r²SCAN predicts that the (111) surface of LaYCuSi3 (Fmmm) (ending in 2 Si over LaY) has an outward relaxation of surface Si atoms relative to the slab center of -0.11 Å.
r²SCAN gives a defect pair of substitutional In on the Ga site and substitutional F on the N site in hexagonal GaN a lowest total energy found for defects 3.23 Å apart minus that of the nearest pair in the +2 charge state of 0.08 eV, a lowest total energy found for defects 3.73 Å apart minus that of the nearest pair in the +2 charge state of 0.12 eV, a lowest total energy found for defects 3.74 Å apart minus that of the nearest pair in the +2 charge state of 0.12 eV and a lowest total energy found for defects 4.54 Å apart minus that of the nearest pair in the +2 charge state of 0.14 eV.
r²SCAN predicts that the (01-12) surface of Zr2NiAl3 (R-3m) (ending in half a plane of Al over Zr) has a work function Φ of 3.86 eV.
r2SCAN with HSE06 band edges gives substitutional Ge on the As site in skutterudite CoAs3 (in the growth that favours it most) a ΔH_f (E_F = E_VBM + E_g/2) of -0.40 eV.